| crystal | case | method | remark | result |
|---|---|---|---|---|
| amorphous SiO2 with 4.1 OH/nm² | methanesulfonic acid adsorbed, lateral cell area: 1.45 nm² | transition-state theory on r2SCAN+rVV10 | not checked against measurements; one patch of a glass that a learned potential made; the slab has a lower form | Arrhenius activation energy of molecular desorption (250 °C) 1.16 eV; log10 of the prefactor of molecular desorption in s⁻¹ (250 °C) 18.2; log10 of the rate constant of molecular desorption in s⁻¹ (150 °C) 4.4; log10 of the rate constant of molecular desorption in s⁻¹ (250 °C) 7.1; log10 of the rate constant of molecular desorption in s⁻¹ (350 °C) 8.9; log10 of the rate constant of molecular desorption in s⁻¹ (450 °C) 10.1 |
| SiCH2CHCH2* -> CH2CHCH2* + Si* on CoSi2(111) with Si termination | - | harmonic transition-state theory on rev-vdW-DF2 | this method missed its lab check on barriers | log10 of the forward rate constant in s⁻¹ (200 °C) 7.0; log10 of the forward rate constant in s⁻¹ (300 °C) 8.0; log10 of the forward rate constant in s⁻¹ (400 °C) 8.6; log10 of the backward rate constant in s⁻¹ (300 °C, per site at unit coverages) 9.8 |
| amorphous Si3N4 with surface densities of 4.3 NH2 and 4.3 NH per nm² | reaction NH2* + triazole → C2H2N3* + NH3 (triazole = 1,2,4-triazole), surface cell area 1.16 nm², p = 10 Pa | transition-state theory on rev-vdW-DF2//r2SCAN+rVV10 | not checked against measurements; its edge-sharing tetrahedra may be unusually reactive; one patch of a glass that a learned potential made; the slab has a lower form | Arrhenius activation energy of desorption of the gaseous product (250 °C) 0.31 eV; log10 of the rate constant of desorption of the gaseous product in s⁻¹ (250 °C) 11.8 |
| two-atom system of uncharged Nb and Te in free space | lowest-energy state found, separate α and β spatial orbitals | scalar-relativistic Hartree-Fock | unlike r2SCAN's | net number of unpaired spins (0.45 Å apart) 3; net number of unpaired spins (1.3 Å apart) 5; net number of unpaired spins (1.4 Å apart) 5; net number of unpaired spins (1.5 Å apart) 5; net number of unpaired spins (1.6 Å apart) 5 |
| amorphous-phase Ga2O3 | O atom (bonded to 3 Ga at 1.84 to 2.06 Å), melt-quench model no. 2, without defects | r2SCAN | such values missed their lab check; a learned potential made the glass | quadrupole coupling C_Q of ¹⁷O 6.27 MHz; field-gradient asymmetry η 0.37 |
| amorphous In-Ga-Zn-O (In:Ga:Zn = 3:1:2) | O atom (bonded to 2 In and 2 Zn; 2.58 Å from the defect) at an O vacancy holding one H (charge -1; as H on metal; the missing O was bonded to 3 In and 1 Zn; nearest metals In at 1.7 Å, In at 2.1 Å, In at 2.5 Å, In at 2.7 Å and Zn at 3.7 Å) | HSE06 on r2SCAN geometries | such values missed their lab check; a learned potential made the glass; it may ionize in a larger cell; metals trap two of the electrons, and in HSE06 such forms are almost never as stable as charge +1 | quadrupole coupling C_Q of ¹⁷O -1.09 MHz |
| two-atom system of uncharged La and Hg in free space | lowest electronic state found, relative to the separated-atom limit | scalar-relativistic LDA | not checked against measurements | interaction energy (1.5 Å apart) 41.97 eV; interaction energy (1.6 Å apart) 28.43 eV; interaction energy (1.8 Å apart) 12.97 eV; interaction energy (2 Å apart) 5.628 eV; interaction energy (2.2 Å apart) 2.061 eV; interaction energy (2.4 Å apart) 0.360 eV |
| Hf(NMe2)4 adsorbed on bare monoclinic WO3(001) | 0.92 intact molecules per nm² | r2SCAN+rVV10 | the gap nearly closes, so it's sensitive to the cell and method | net Bader charge on the adsorbate 0.67 e; vacuum level shift on adsorption -1.84 eV; magnitude of the adsorbate's Hirshfeld spin moment 0.49 μB |